DFT results

SrPd2Bi2 (space group P21/m), (100) surface; r²SCAN+rVV10; surface energy 0.76 J/m²
Pd2In3 (space group P-3m1), (01-11) surface; r²SCAN+rVV10; surface energy 1.14 J/m²